Computed values

At the HSE06 level, C$_{3}$OZr$_{4}$ (space group Cmmm) shows a DOS within ~0.4 eV of E$_{F}$ of 0.207 states/eV per atom.

At the MACE-MPA-0+D3(BJ) (machine-learned potential) level, CdCs$_{4}$HgTe$_{4}$ (space group I222) shows a bulk modulus of 17 GPa.

At the optB88-vdW level, a Cd-for-Cu substitution (Cd$_{Cu}$) in Cu$_{3}$Sn (space group P6$_{3}$/mmc) (1 out of 18) shows a DOS within ~0.4 eV of E$_{F}$ of 0.250 states/eV per atom.

At the TASK level, Au$_{2}$CuSr (space group R$\bar{3}$m) shows a DOS within ~0.2 eV of E$_{F}$ of 0.226 states/eV per atom and a Fermi velocity averaged over the Fermi surface of 8.815 10⁵ m/s.